Calculated properties

formula & case & functional & smallest bond length d(Al–O) [Å] & longest Al–O bond length [Å] & length of the Al-O bond to the adsorbed species [Å] \\
\hline
bare α-Al2O3(0001) & surface Al atom (bonded to 3 O, and to O of the adsorbate; 0.2 Å above the adsorbate-free surface's top heavy atom) beside intact adsorbed N2O, coverage 0.73 per nm² & r2SCAN+rVV10 & 1.70 & 1.71 & 2.04 \\